Computed values

Compound & Symmetry & System & Functional & Result \\
\hline
CuAl2Se3I & Cm, #8 & (010)-oriented surface, film thickness 5.8 Å & GGA-PBEsol & electron affinity 4.74 eV \\
KGdS2 & R-3m & - & PBEsol+U & magnetization M 1.75 μ_B/atom \\
PtCu3Al4 & Im-3m, #229 & - & rVV10 & calculated bandgap energy 0.00 eV \\
AgTlSnF6 & P312, #149 & neutral interstitial Li atom, 27-atom cell, chemical potentials of the pure elements & PET-OMat-S (machine-learned potential) & defect formation energy -2.19 eV \\
B2 IrAl & Pm-3m & Mo substituting for Al, 1 in 16 & r²SCAN & ΔE_sub 3.75 eV \\
Ti2Mn2Rh2GaAl & P-4m2, #115 & - & N12 & average DOS within approximately ±0.4 eV of the Fermi level 0.948 states/eV per atom; degree of spin polarisation around EF -68.43 %; largest local spin magnetic moment μ_spin 1.058 μ_B \\
Hf2TiTaN & P4/mmm & - & r²SCAN & cell parameter a 4.476 Å; cell parameter along the c axis 4.109 Å \\
Y2Pt3ZnGa4 & C222, #21 & Ni-for-Pt substitution (4-fold site), 1 of 9 replaced & PET-OMat-S (machine-learned potential) & ΔE_sub 1.02 eV \\